At the SevenNet-0 (machine-learned potential) level, MnCuCs2I3Cl3 [Fmm2, #42] shows a volume per atom of 34.8 Å^3/atom.
At the PET-MAD-S 1.6 (machine-learned potential) level, Mg2STe [P3m1, #156] shows an elastic stiffness c44 of 15.97 GPa, a polycrystalline Poisson's ratio ν (Hill average) of 0.320, a longitudinal sound speed in the polycrystalline material of 4.697 km/s, a shear sound speed (polycrystalline) of 2.416 km/s and a Debye temperature ΘD from the average sound velocity of 266.1 K.
At the r2SCAN+rVV10 level, the (110) surface of VSnS4 [Imma] (7.4 Å film) shows a density of states N(E) averaged over approximately EF ± 0.2 eV of 0.213 states/eV per atom and a highest spin moment of any atom of 1.587 Bohr magnetons.
At the r2SCAN-L level, Co_Al in copper aluminum telluride (Cu3AlTe4) [P-43m, #215] (1 of 4 replaced) shows a density of states N(E) averaged over approximately EF ± 0.4 eV of 0.519 states/eV per atom.
According to HSE06, Nb_V^{0} in hafnium niobium vanadium nitride (HfNb2VN4) [P3m1, #156] (vs. pure elements, 32 atoms/cell) (remark: doubtful: it includes the strain energy of another functional's geometry) has a defect formation energy of -0.87 eV.
At the HSE06 level, iron nickel rhodium sulfide (FeNiRh4S8) [F-43m, #216] (remark: doubtful: it includes the strain energy of another functional's geometry) shows a ΔEf of -0.50 eV atom⁻¹.
According to PBEsol, v_Br^{0} in a sheet of H3OBr (35-atom supercell) (remark: doubtful) has a valence band maximum below the vacuum level of 4.23 eV.
At the vdW-DF3-opt2 level, a (11-20)-oriented surface of tantalum tungsten nitride (TaW3N4) [P-6m2, #187] (thickness t = 7.2 Å) (remark: doubtful: it includes the strain energy of another functional's geometry) shows a surface energy σ of 2.37 J m-2.
According to HSE06, C49 TiSi2 has a density of states N(E) averaged over approximately EF ± 0.4 eV of 0.210 states/eV per atom.
At the r2SCAN level, calcium palladium platinum germanide (CaPdPtGe2) [I-4m2, #119] shows an a-axis lattice constant of 4.309 Å and a cell length c of 10.13 Å.
According to r2SCAN, H_i^{0} in Ni4CuIn intermetallic [F-43m, #216] (vs. pure elements, 24 atoms/cell) (remark: not the ground state; doubtful) has a defect formation energy of 0.10 eV.
At the revTPSS level, Ag6Al intermetallic [R-3, #148] shows a density of states N(E) averaged over approximately EF ± 0.4 eV of 0.292 states/eV per atom.
At the AM05 level, the (110) surface of La4PdAg3 [P4/mmm] (7.9 Å film) shows a density of states N(E) averaged over approximately EF ± 0.2 eV of 1.174 states/eV per atom.
According to optPBE-vdW, Li_i^{0} in magnesium vanadium oxide (MgVO2) [C2/m, #12] (vs. pure elements, 32 atoms/cell) (remark: doubtful: it includes the strain energy of another functional's geometry) has a defect formation energy of 4.73 eV.
At the HSE06 level, gold aluminum selenide (AuAlSe2) [C2/m, #12] shows a volume per atom of 23.0 Å^3/atom.
According to PET-OMat-S (machine-learned potential), Ca6Zn5Ga intermetallic [Cmmm, #65] has a volume per atom of 25.0 Å^3/atom.
At the HSE06 level, SmRhO3 [Pnma] shows a highest spin moment of any atom of 4.878 Bohr magnetons.
At the r2SCAN+rVV10 level, Co2Cs4SeS3F2 [Cm, #8] shows a computed Eg of 1.26 eV.
At the r2SCAN level, the (001) surface of Pt2Cu3 [P42/m] (7.6 Å film) shows a surface energy σ of 1.92 J m-2.
At the BEEF-vdW level, v_Ga^{0} in Sr2Pt2GaAl intermetallic [C2/c, #15] (vs. pure elements, 24 atoms/cell) (remark: doubtful: it includes the strain energy of another functional's geometry) shows a defect formation energy of 0.95 eV.
At the mBEEF level, a (111)-oriented surface of lanthanum indium nitride (La6In2N) [Fm-3m, #225] (thickness t = 17.5 Å) shows a density of states N(E) averaged over approximately EF ± 0.2 eV of 0.944 states/eV per atom.
According to r2SCAN, ScPtIn2 intermetallic [Cmcm, #63] has a ΔEf of -0.77 eV atom⁻¹.
At the r2SCAN level, Zr2PdNi3In2 intermetallic [P-4m2, #115] shows a density of states N(E) averaged over approximately EF ± 0.4 eV of 0.673 states/eV per atom.
At the PBEsol level, v_Hg^{0} in cadmium mercury sulfide (CdHg2S3) [I-4m2, #119] (vs. pure elements, 30 atoms/cell) shows a defect formation energy of 2.64 eV.